MgZn7Se8 (space group F-43m), interstitial Au, an ordered alloy; r2SCAN meta-GGA; Q_Bader(Au), q = +1 -0.11 e; Q_Bader(Au), q = 0 -0.40 e; Q_Bader(Au), q = -1 -0.70 e